Simulation summary

Crystal	Symmetry	Method	Result
CoNiIr	Imm2	r2SCAN	Fermi-level DOS including spin-orbit effects 0.97 per eV per atom; cohesive energy with SOC 5.16 eV atom⁻¹
YInSn<sub>2</sub>Cl<sub>8</sub>	P-1	r2SCAN+rVV10	shortest Sn–Cl distance 2.53 angstrom; shortest Y–Cl distance 2.62 angstrom; shortest In–Cl distance 3.09 angstrom
Mn<sub>4</sub>O<sub>7</sub>	P-1	r2SCAN+U	T<sub>Curie</sub> 115 K; T<sub>ord</sub> (mean field) 242 K; Weiss temperature 202 K; magnon bandwidth 69 meV; stiffness constant D in the magnon dispersion E = Dq² 25 meV Å²; exchange stiffness A 1.3 pJ/m
PbCl2-type barium fluoride	-	r2SCAN	zz component of the Ba electric-field-gradient tensor in its principal axis system -7.57 ×10²¹ V/m²; EFG asymmetry parameter η at the Ba site 0.78; magnitude of the Ba quadrupole coupling constant 43.2 MHz; highest-frequency Ba NQR line 23.7 MHz
CuIn2F8	C2/m	HSE06	computed band-gap energy 4.48 eV
SrCa<sub>2</sub>FeH<sub>8</sub>	P-3m1	r2SCAN shifted to the HSE06 gap	optical absorption edge at 1 μm⁻¹ (direct transitions only) 4.33 eV; computed energy difference ΔE (absorption onset minus band gap) 0.94 eV; optical absorption edge at 10 μm⁻¹ (direct transitions only) 5.45 eV; absorption coefficient at 589 nm from direct transitions 0.00 per μm; theoretical maximum power conversion efficiency of a 0.5 μm thick solar cell from direct absorption 0.0 %
C<sub>3</sub>H<sub>3</sub>CsN<sub>2</sub>O<sub>3</sub>S	P2<sub>1</sub>/c	r2SCAN+rVV10	shortest N–H distance 1.02 angstrom; shortest C–H distance 1.08 angstrom; shortest C–N distance 1.33 angstrom; first-neighbor distance r(C–C) 1.39 angstrom; shortest O–S distance 1.46 angstrom; shortest Cs–O distance 3.08 angstrom
Ca2Sn3Bi3	P-62m	r2SCAN+rVV10	calcium 3d density of states at the Fermi energy per eV per calcium atom 0.20; tin 5s density of states at the Fermi energy per eV per tin atom 0.11; tin 5p density of states at the Fermi energy per eV per tin atom 0.13; bismuth 6s density of states at the Fermi energy per eV per bismuth atom 0.011; bismuth 6p density of states at the Fermi energy per eV per bismuth atom 0.48
Rb<sub>2</sub>KEuCl<sub>6</sub>	R-3m	r2SCAN+rVV10	E above hull 74 meV/atom; cohesive energy of the solid 3.59 eV atom⁻¹; ρ<sub>calc</sub> 2.69 g/cm³
NbNi<sub>2</sub>Pt<sub>8</sub>	C2/m	r2SCAN	ρλ product along the least favorable axis 17.1 ×10⁻¹⁶ Ω m²; degree of transport spin polarisation 7 %
MgCdSnO4	Imma	r2SCAN	single-crystal elastic constant C11 197 GPa; single-crystal elastic constant C12 78.3 GPa; single-crystal elastic constant C13 121 GPa; single-crystal elastic constant C22 275 GPa; single-crystal elastic constant C23 120 GPa; single-crystal elastic constant C33 178 GPa
Ni2PtCu	I-4m2	r2SCAN	average Bader charge of Ni 0.23 e; average Bader charge of Pt -0.70 e; average Bader charge of Cu 0.23 e